formula	symmetry	case	functional	remark	total magnetic moment per cell [Bohr magnetons]	largest local spin magnetic moment μ_spin [Bohr magnetons]
lithium hexachloroniobate (LiNbCl₆)	#148	tungsten-on-niobium substitution, 1 out of 4	r²SCAN	-	0.994	0.771
wolframite indium tantalate	-	zinc-on-indium substitution, 12.5% Zn substitution	DFT-LDA	doubtful: the moment doesn't fit the electron count, so bands are partly filled on this k-mesh	0.803	0.075
La₂ScFeO₆	#2	neutral missing oxygen atom (site 2 of 3), periodic cell with 30 atoms	r²SCAN	not the ground state	13	3.823
strontium zinc oxide (SrZnO₂)	#152	phosphorus-on-oxygen substitution, 1 out of 18	vdW-DF2	-	1	0.308
hafnium germanate (HfGeO₄)	#15	tantalum-on-hafnium substitution, 1 out of 4	mBJ	-	1	0.840
Cs₂TlTiCl₆	#148	neutral missing chlorine atom, periodic cell with 30 atoms	r²SCAN+rVV10	-	4	1.295
ZnGeO3	Pnma	Ga substituting for Ge, 1 in 8	WC	doubtful: the moment doesn't fit the electron count, so bands are partly filled on this k-mesh	0.735	0.044
Ag₂AuGaF₆	#12	neutral oxygen interstitial, periodic cell with 30 atoms	SOGGA	-	2	0.534
L12 TaRh3	Pm-3m	Cr substituting for Ta, 1 in 8	GGA-PBEsol	doubtful	0.191	0.486
pyrochlore-type lanthanum zirconate	-	antimony-on-zirconium substitution, 1 out of 8	r²SCAN	-	1	0.207
Sn₅Si₇	#25	neutral missing silicon atom (site 3 of 7), periodic cell with 24 atoms	r²SCAN	doubtful	0.219	0.028
Bi₂InS₄Cl	#12	silicon-on-bismuth substitution, 1 out of 6	DFT-LDA	-	1	0.617
Li₁₂Cu₃Se₂Br₁₃	#8	far configuration	r²SCAN+D3(BJ)	doubtful: the moment doesn't fit the electron count, so bands are partly filled on this k-mesh	0.995	0.482
Ba₂SiSSe₃	#11	phosphorus-on-selenium substitution (site 1 of 2), 4.17% P substitution	r²SCAN	-	1	0.402
Zn₅S₃Te₂	#160	phosphorus-on-sulfur substitution (site 3 of 3), 1 out of 12	GGA-PBEsol	doubtful: the moment doesn't fit the electron count, so bands are partly filled on this k-mesh	0.536	0.048
thortveitite-type In2Ge2O7	C2/m	Sr substituting for In, 1 in 6	r²SCAN	-	1	0.200